* AgBi3O6 (space group P21/c), (010) surface: DFT (r2SCAN) surface energy 0.61 J/m²
* YSb<sub>3</sub>S<sub>6</sub> (space group Pmn2<sub>1</sub>, no. 31): HSEsol calculated least direct gap 1.77 eV, density 4.60 g/cm³, energy above competing phases 19 meV/atom